Simulation summary

[DFT-PBEsol] Ag2SbAlTe4 (C2) (remark: doubtful: it relaxed to a cell whose proportions differ from the given one's by over 8%): conduction-band effective mass = 0.52 m0
[DFT-HSE06] Cd5Mg3S7Te (Cm): heat of formation = -1.0 eV/atom
[PET-OMat-S (machine-learned potential)] B2La2N2PdRh (C2, monoclinic): K_0 = 147 GPa
[optB86b-vdW] platinum (R-3m, rhombohedral): DOS within ~0.2 eV of E_F = 1.886 states/eV per atom, average Fermi velocity = 3.432 10⁵ m/s
[DFT-HSE06] SiSnTe3 (P-31m, trigonal), +1.5% biaxial (0001) strain at constant perpendicular cell length: calculated VBM–CBM gap = 0.0 eV
[DFT-r2SCAN] ordered InTe0.25S0.75 (P21, monoclinic): ρ = 5.155 g/cm^3, ⟨d_NN⟩ = 2.579 angstrom, lattice parameter along the a axis = 6.384 angstrom, b = 10.89 angstrom, lattice constant c = 6.443 angstrom, lattice parameter β (conventional cell) = 100.8 deg
[GFN1-xTB (tight binding)] Al4AsGa2P5 (P3m1, trigonal), (0001) in-plane biaxial strain of -1.5%: average volume per atom = 21 Å^3/atom
[DFT (LDA)] CNTiZr (P4mm, tetragonal): DOS within ~0.2 eV of E_F = 0.261 states/eV per atom